DFT results

We ran r²SCAN on substitutional Zn at the Ir site of the Σ5 (310)[001] symmetric tilt grain boundary in CsCl-type IrAl (substitutional at the most open Ir site, one solute per 0.85 nm²) (remark: not checked against measurements) and found that its segregation energy from substitutional solution in the IrAl bulk (negative when the solute is bound) is -0.69 eV.